Simulation summary

formula & space group & case & measured & functional & result \\
\hline
VRuSb & P63/mmc & no spin & - & r2SCAN & density 9.59 g cm⁻³; cohesion energy 4.52 eV/atom; density of states at the Fermi energy 1.153 per eV per atom \\
Ru1 Zn4 Zr1 & #63 & - & - & r2SCAN & density 8.05 g cm⁻³; decomposition energy ΔEd (compound minus competing phases) 263 meV atom⁻¹; cohesion energy 3.10 eV/atom; density of states at the Fermi energy 0.44 per eV per atom \\
ordered CuTe₀.₅S₀.₅ & #29 & - & - & r2SCAN & density 6.41 g cm⁻³; decomposition energy ΔEd (compound minus competing phases) 122 meV atom⁻¹; cohesion energy 3.32 eV/atom \\
orthorhombic LiMnO₂ & - & - & density = 4.2 g/cm³ (orthorhombic) & r2SCAN+U & density 4.23 g cm⁻³; decomposition energy ΔEd (compound minus competing phases) 10 meV atom⁻¹ \\